Calculated properties

1. scandium orthotantalate (ScTaO4) in P2_1/c: GGA-PBE average distance from the Sc site to its 7 nearest neighbors 2.297 Å
2. Zr3Sc5Si8 in C2: GGA-PBE average distance from the Sc site to its 7 nearest neighbors 2.813 Å
3. La5ScO9 in Cm: r2SCAN meta-GGA average distance from the Sc site to its 7 nearest neighbors 2.526 Å